Calculated properties

1. Co4 Fe1 Ni3 (Pmm2, orthorhombic): BLYP density of states N(E) averaged over approximately E_F ± 0.2 eV 1.031 states/eV per atom, degree of spin polarisation around E_F -70.58 %, largest on-site spin moment 2.524 μ_B
2. Be4 Mg1 Te5 (I-4m2, tetragonal), using the Be4CdTe5 cell parameters: PBEsol electron band mass 0.37 m₀
3. SrSnSe2 (Cm): PBEsol (remark: doubtful: the gap is so narrow that the bands may be inverted) harmonic average of the effective mass of holes over crystal directions 0.114 m₀
4. Br6 Ca1 Ge1 (Fm-3m, cubic), using the SrGeBr6 cell parameters: r²SCAN calculated minimum direct energy gap 0.186 eV